1. gaseous SePhCl⁻, doublet, anion of: chloro(phenyl)selenium: ωB97X-D3(BJ) Se–C distance (center to ligand) 1.897 Å, Se–Cl interatomic distance 2.787 Å, bond angle ∠(C–Se–Cl) 98 degrees